Q: What does DFT (r2SCAN) give for the point defect Nb_Sn (next to 6 Se) in S1 Se3 Sn2 (P-3m1) (25% Nb) (remark: doubtful: the moment doesn't fit the electron count, so bands are partly filled on this k-mesh)?
A: The net spin moment of the cell is 0.657 μB and the largest spin moment on one atom is 0.519 μB.

Q: What does DFT (PBE) give for the point defect O_Cl in Ba2 Cl1 P1 (R-3m) (14.3% O)?
A: The net spin moment of the cell is 0.997 μB and the largest spin moment on one atom is 0.067 μB.

Task: estimate the PBEsol+D3 result for a neutral Li vacancy in Li2SiO3 (Cmc21) (48-atom cell).
Answer: net spin moment of the cell 1 μB and largest spin moment on one atom 0.195 μB

Task: estimate the DFT (r2SCAN) result for a substitutional vanadium impurity at the tin site in Hf1 O4 Sn1 (P-4m2) (1 in 4).
Answer: net spin moment of the cell 0.999 μB and largest spin moment on one atom 0.965 μB

Task: estimate the TPSS result for the point defect Co_Si (site 7 of 7) in Ge1 Si7 (R3m) (1 in 28) (remark: doubtful: the moment doesn't fit the electron count, so bands are partly filled on this k-mesh).
Answer: net spin moment of the cell 0.795 μB and largest spin moment on one atom 0.477 μB

Q: What does DFT-LDA give for the neutral point defect N_i in beta-silicon nitride (P63/m) (28-atom cell)?
A: The net spin moment of the cell is 1 μB and the largest spin moment on one atom is 0.367 μB.

Task: estimate the DFT (PBEsol) result for the neutral point defect Va_B in B6 Ni20 Sn3 (Fm-3m) (29-atom cell) (remark: doubtful).
Answer: net spin moment of the cell 0.003 μB and largest spin moment on one atom 0.000 μB

Task: estimate the DFT (PBEsol) result for Au substituting for Mg (site 3 of 3) in Mg5ZnO6 (C2/m) (6.67% Au).
Answer: net spin moment of the cell 1 μB and largest spin moment on one atom 0.455 μB

Q: What does LAK give for the neutral point defect Va_Tl in thallium hexafluorosilicate (Tl2SiF6) (Fm-3m) (36-atom cell)?
A: The net spin moment of the cell is 1 μB and the largest spin moment on one atom is 0.508 μB.

Q: What does DFT (r2SCAN) give for the point defect S_N (next to 4 In) in Al1 In1 N2 (P3m1) (25% S)?
A: The net spin moment of the cell is 0.904 μB and the largest spin moment on one atom is 0.196 μB.

Task: estimate the LAK result for the point defect Se_Cl in Br1 Cl1 K2 (R-3m) (1 in 7).
Answer: net spin moment of the cell 1 μB and largest spin moment on one atom 0.526 μB

Task: estimate the DFT (PBE) result for the point defect C_N (next to 3 Ga and 3 Sc) in Ga1 N3 Sc1 Y1 (P3m1) (1 in 12) (remark: doubtful).
Answer: net spin moment of the cell 0.956 μB

Task: estimate the DFT-LDA result for the neutral point defect As_i in As2 Ga1 In1 (P3m1) (36-atom cell) (remark: doubtful).
Answer: net spin moment of the cell 0.164 μB and largest spin moment on one atom 0.050 μB

Task: estimate the r²SCAN+rVV10 result for the neutral point defect Va_Te (site 2 of 4) in Mo1 Se4 Te4 W3 (Pm) (24-atom cell).
Answer: net spin moment of the cell 0.000 μB and largest spin moment on one atom 0.000 μB

Task: estimate the PBE+U result for the point defect Cd_Fe in Cr1 Fe1 O3 (R-3) (1 in 8).
Answer: net spin moment of the cell 12 μB and largest spin moment on one atom 4.196 μB

Q: What does DFT (PBE) give for the neutral point defect Va_Li (site 1 of 4) in lithium orthosilicate (Li4SiO4) (P-1) (54-atom cell)?
A: The net spin moment of the cell is 1 μB and the largest spin moment on one atom is 0.127 μB.